Calculated properties

HSE06 hybrid DFT predicts that In6AlSb7 in Cm has a calculated widest gap near the Fermi level of 0.477 eV and a calculated gap between filled and empty levels of 0.477 eV.